DFT results

| crystal | symmetry | system | functional | remark | result |
|---|---|---|---|---|---|
| Al2ScInN4 | P2/m, #10 | - | DFT-r2SCAN | - | density 5.524 g/cm³; mean distance to the nearest neighbour 2.112 Å; lattice constant a 5.258 Å; lattice constant b 3.062 Å; lattice constant c 5.333 Å; β of the conventional cell 109.2 ° |
| NbW2 | Fmmm, #69 | +2.4% biaxial strain in the (001) plane | MACE-MPA-0 (machine-learned potential) | - | energy relative to the unstrained cell 24.84 meV/atom; mean in-plane stress, positive in tension 9.280 GPa |
| CuCd | Pm-3m, #221 | - | DFT-r2SCAN | without LO-TO splitting | highest zone-center phonon frequency 163 cm⁻¹ |
| HfZr2VS8 | P3m1, #156 | - | DFT (LDA) | - | net magnetic moment 0.09 μB per atom |